First-principles data

Compound  Method  Total net Bader charge of the adsorbed species in the TS geometry [e]
reaction Mo(CH2CHCH2)Cp(CO)2* → Mo(cyclo[CCHCHCHCH])(CH2CHCH2)(CO)2* + H* on Mo(111)  rev-vdW-DF2  -3.03